Task: estimate the r2SCAN on HSE06 geometries result for Al on Hf's site next to Zr on Hf's site in monoclinic HfO2 in P21/c (charge 0, spin 1/2, about C1 symmetry, nucleus: O with 1 Al at 1.85 Å and 2 Hf at 2.04 to 2.13 Å, 2.65 Å from the atom with the most spin) (remark: a lower, rearranged state exists).
Answer: ¹⁷O quadrupole coupling constant -0.86 MHz and N↑ − N↓ in the atom's Voronoi cell 0.055 electrons

Task: estimate the r2SCAN on HSE06 geometries result for a Ge atom occupying an Al lattice site neighboring the O self-interstitial in corundum (aluminium oxide) (charge 0, spin 1/2, about C1 symmetry, nucleus: O with 1 O at 1.85 Å and 3 Al at 1.85 to 2.01 Å, part of the defect and with the most spin) (remark: this charge is never the stable one).
Answer: ¹⁷O quadrupole coupling constant -6.36 MHz and N↑ − N↓ in the atom's Voronoi cell 0.502 electrons